With DFT (r2SCAN), we obtain for a 2D sheet of In2Sb4Se4Te5 (remark: doubtful) an E_vac − E_CBM of 4.75 eV. With rev-vdW-DF2, we obtain for the BrCa4IN2(11-20) surface (R-3m) (thickness t = 5.6 Å) an E_vac − E_CBM of 2.87 eV. Calculations on the (11-20) surface of Cd2Hg3S2Te3 (R3m) (8.8 Å film) with hybrid DFT (HSE06) yield an E_vac − E_CBM of 4.06 eV. With rVV10, we obtain for a 2D sheet of InS6Sb3 (P2_1/m) (N = 2 layers) (remark: doubtful: the cells may differ in a second way, such as a distortion that only some of them made, so their differences needn't come from the stated change) an E_vac − E_CBM of 4.68 eV. Calculations on the GeNiO3(11-20) surface (R-3) (thickness t = 7.4 Å) with DFT-PBEsol yield an E_vac − E_CBM of 5.78 eV. With DFT (r2SCAN), we obtain for the BaS3V(110) surface (C222_1) (thickness t = 11.4 Å) an E_vac − E_CBM of 3.25 eV. Calculations on a 2D sheet of 2H-Te2W (P6_3/mmc) (N = 2 layers) with DFT (r2SCAN) yield an E_vac − E_CBM of 3.69 eV. Calculations on the GaInPSb(100) surface (Pmm2) (thickness t = 18.9 Å) with r2SCAN+rVV10 yield an E_vac − E_CBM of 4.18 eV. With hybrid DFT (HSE06), we obtain for the (010) surface of CdSnO3 (P21/m) (11.4 Å film) an E_vac − E_CBM of 4.39 eV. With DFT-PBEsol, we obtain for the Ba2CaO6U(010) surface (P2_1/c) (thickness t = 6.1 Å) an E_vac − E_CBM of 3.16 eV. Calculations on the Ge3Sn(001) surface (Cmcm) (8.3 Å film with H-terminated surfaces) with DFT (r2SCAN) yield an E_vac − E_CBM of 3.49 eV. With hybrid DFT (HSE06), we obtain for a film with its surfaces parallel to the (100) planes of BeCN2 (film thickness ~9 Å, plane indexed on the ordered lattice, Ge replacing the outermost C atoms) an E_vac − E_CBM of 3.91 eV. Calculations on a film with its surfaces parallel to the (010) planes of As2GaK2Na (around 7 angstroms thick, outermost potassium swapped out for cesium) with DFT (r2SCAN) yield an E_vac − E_CBM of 0.81 eV. With DFT (r2SCAN), we obtain for the (110) surface of BeGeN2 (I-42d) (4.4 Å film) an E_vac − E_CBM of 4.38 eV. Calculations on a 2D sheet of AsP with DFT (r2SCAN) yield an E_vac − E_CBM of 3.96 eV. With HISS, we obtain for a 2D sheet of InSe3 (P1) (number of layers: 1) (remark: doubtful) an E_vac − E_CBM of 3.78 eV. With DFT-PBEsol, we obtain for the Sc2Te3(010) surface (C2/m) (thickness t = 6.1 Å) an E_vac − E_CBM of 4.26 eV. Calculations on the AlHPRb(11-20) surface (P6_3mc) (thickness t = 9.9 Å) with hybrid DFT (HSE06) yield an E_vac − E_CBM of 1.46 eV. Calculations on the BrCl3Cs4(100) surface (I4/mmm) (thickness t = 3.5 Å) with hybrid DFT (HSE06) yield an E_vac − E_CBM of 1.06 eV. With HISS, we obtain for the MgN2Zr(110) surface (I4_1/amd) (thickness t = 7.9 Å) an E_vac − E_CBM of 2.29 eV. With r2SCAN+D3(BJ), we obtain for the Fr2Te3Zn2(010) surface (C2/m) (thickness t = 8.9 Å) (remark: doubtful: the cells may differ in a second way, such as a distortion that only some of them made, so their differences needn't come from the stated change) an E_vac − E_CBM of 2.28 eV. With hybrid DFT (HSE06), we obtain for the cubic double perovskite Cl6Cs2InK(110) surface (thickness t = 11.5 Å) an E_vac − E_CBM of 2.74 eV. Calculations on the AgAlS2(100) surface (Pna2_1) (thickness t = 13.2 Å) with DFT (LDA) yield an E_vac − E_CBM of 4.48 eV. With hybrid DFT (HSE06), we obtain for a (11-20) film of MgCd2HgTe4 (about 9 Å thick, with Se for the outermost Te) an E_vac − E_CBM of 4.06 eV.